DFT results

We ran scalar-relativistic LDA on a neutral Ne atom interacting with a neutral Sc atom in vacuum (lowest state found, impact parameter b = 0, vs. E_cm) (remark: not checked against measurements) and found that its minimum interatomic separation R_min in a collision at 1 eV is 1.807 Å, its minimum interatomic separation R_min in a collision at 3 eV is 1.590 Å, its minimum interatomic separation R_min in a collision at 10 eV is 1.346 Å, its minimum interatomic separation R_min in a collision at 30 eV is 1.102 Å, its minimum interatomic separation R_min in a collision at 100 eV is 0.805 Å and its minimum interatomic separation R_min in a collision at 300 eV is 0.588 Å.